wurtzite aluminum nitride, diffusion of the Zn_Al-V_Al complex, 4- charge state; CCSD(T) embedded in RPA+ (remark: The guest and the vacancy have formal charges of one sign, so they may repel, and be kept together only by the definition; this method missed its lab check); E_mig (within the (0 0 1) plane) 2.37 eV
zinc-blende ZnS in F-43m, diffusion of the Sn_Zn-V_Zn complex, neutral charge state; hybrid DFT (HSE06); ΔE_m for 3D migration 1.35 eV; highest TS energy among impurity hops 1.24 eV